{"compound": "substrate-free ZrO₂ film 6 cation layers thick, cut parallel to the (010) plane of the monoclinic P21/c crystal", "system": "added O coverage of 1 per 27 Å² on each face, bound as peroxide", "method": "HSE06 on r²SCAN+rVV10 geometries", "remark": "not checked against measurements", "surface energy σ (mean of both faces, relative to the crystal and free O2 at 0 K) [J m-2]": 1.34, "total energy referenced to the bulk monoclinic (P21/c) crystal and isolated O₂ molecules at T = 0 K [meV per cation]": 373.8, "adsorption energy per O atom as peroxide, relative to the bare film and O₂ (negative if favorable) [eV]": 0.074, "absolute difference in E_vac between the top and bottom surfaces [eV]": 0.00, "ionisation energy change ΔIE from the bare film (bulk band-edge reference, two-face average) [eV]": 0.02}
{"compound": "isolated slab with 8 metal-atom layers built from bulk P42/nmc HfO₂ in the (112) orientation", "system": "indices based on a 3.6 × 3.6 × 5.2 Å unit cell, 2×1 in-plane supercell, no adsorbates", "method": "LDA on r²SCAN+rVV10 geometries", "remark": "not checked against measurements; it may have no barrier to the lower form; only metastable", "surface energy σ (mean of both faces) [J m-2]": 1.95, "energy above the bulk monoclinic (P21/c) polymorph [meV per cation]": 667.1, "absolute difference in E_vac between the top and bottom surfaces [eV]": 0.00}
{"compound": "polar o-phase (Pca21) Hf₀.₅Zr₀.₅O₂ (101) film with 12 layers of metal ions and vacuum on both sides", "system": "spontaneous polarization along c, Hf and Zr on alternating atomic planes, 1 F⁻ per 37 Å² added at the positive surface with an equal number of O exchanged for F at the negative one", "method": "one-shot HSE06 on r²SCAN+rVV10 orbitals and geometries", "remark": "not checked against measurements", "surface energy σ (mean of both faces, relative to the crystal and free HF and H2O at 0 K) [J m-2]": 0.97, "relative energy (references: monoclinic P21/c bulk, free HF and free H₂O, 0 K) [meV per cation]": 251.8, "bulk energy of the parent phase with respect to monoclinic P21/c bulk [meV per cation]": 66.1, "surface charge-pair formation energy E_f with respect to the clean film (per pair, HF in, H₂O out, favorable if negative) [eV]": -4.278, "ionisation energy change ΔIE from the bare film (bulk band-edge reference, two-face average) [eV]": 0.50}